Calculated properties

Formula	Space group	Case	Theory	Result
Y3Cu11	Immm, no. 71	-	r2SCAN	density 7.41 g/cm³; energy above competing phases 29 meV/atom; cohesive energy 4.12 eV/atom; states at Fermi level 0.49 per eV per atom
Fe11Ti5O24	P1, no. 1	(010) facet	r2SCAN	surface energy 1.20 J/m2
Zr3Ga2	P4/mbm, no. 127	(221) facet	r2SCAN	surface energy 1.93 J/m2
AuZr23N12	Pmm2, no. 25	no spin	r2SCAN	theoretical band gap 0.00 eV
VCr2Si6	C222, no. 21	-	r2SCAN	volume 11.9 Å³/atom
NaAsS2	R-3, no. 148	(10-11) facet	r2SCAN	surface energy 0.15 J/m2
Ir2B	P63/mmc	dilute Pd solute	r2SCAN	heat of solution of Pd 0.19 eV; heat of solution of Pd at saturation 0.50 eV; change of volume by one atom of Pd 0.5 Å³
K3Bi2I6Br3	P21/c, no. 14	-	r²SCAN+rVV10	formation energy -1.13 eV/atom